Calculated properties

monoclinic NiC2N2SeS (space group Cm); HSE06 (remark: doubtful: it includes the strain energy of another functional's geometry); mixing enthalpy with respect to C2/m NiC2N2S2 and C2/m NiC2N2Se2 2.702 meV/atom